Task: estimate the rVV10 result for Mo2W2ReS9Te [Cm, No. 8].
Answer: density of states N(E) averaged over approximately E_F ± 0.4 eV 0.408 states/eV per atom, spin polarization around the Fermi energy 7.81 %, largest atomic spin magnetic moment 0.374 Bohr magnetons and mixing enthalpy with respect to Cm Mo4ReS9Te and Cm W4ReS9Te 0.381 meV per atom

Q: What does r2SCAN meta-GGA give for substitutional indium on the magnesium site in MgSn2 [R32, No. 155] (1 out of 8) (remark: doubtful)?
A: The density of states N(E) averaged over approximately E_F ± 0.4 eV is 0.408 states/eV per atom.